Computed values

[r²SCAN] L12 ScRh3: lightness in the CIE L*a*b* color space = 88, redness (a*) = -2, yellowness (b*) = 14, chroma (C*_ab) = 14
[r²SCAN] tetragonal Y2RuIr (P4/mmm, No. 123): Drude plasma energy ħΩ_p = 5.81 eV, square root of the mean-square Fermi velocity = 7.53 ×10⁵ m/s, resistivity–mean free path product (ρλ) = 11.5 ×10⁻¹⁶ Ω m², smallest principal plasma frequency = 5.79 eV, max. plasma freq. = 5.84 eV, resistivity scaling figure of merit ρλ for the best axis = 11.4 ×10⁻¹⁶ Ω m²
[HSE] rhombohedral LiBiIn4S8 (R3m, No. 160): calculated E_g^dir = 1.60 eV, calculated electronic band gap E_g with SOC included = 0.70 eV, calculated direct gap E_g,dir with spin-orbit coupling included = 1.61 eV
[r²SCAN] Ta2NbRu3 (Pmma): N(E_F) including spin-orbit coupling = 0.51 per eV per atom, E_coh (SOC) = 6.96 eV per atom
[r²SCAN] cubic ScPdPtZn (F-43m, No. 216): Pd–Zn nearest-neighbor distance = 2.74 Å, Pt–Zn nearest-neighbor distance = 2.74 Å, Sc–Pd nearest-neighbor distance = 2.74 Å
[r²SCAN] Ni2SnSb (P-6m2): mean Bader atomic volume of nickel = 13.4 Å^3, mean Bader atomic volume of tin = 19.5 Å^3, mean Bader atomic volume of antimony = 21.7 Å^3
[r²SCAN] Mg2NH (I41/amd): formation enthalpy = -0.73 eV per atom
[r2SCAN+rVV10] orthorhombic LiPaUSe4 (Imma, No. 74): main component V_zz of the EFG tensor at Li = -0.016 ×10²¹ V/m², η_Q(Li) = 0.72, absolute value of the nuclear quadrupole coupling constant of lithium = 0.016 MHz, position of the highest-frequency peak in the lithium NQR spectrum = 0.008 MHz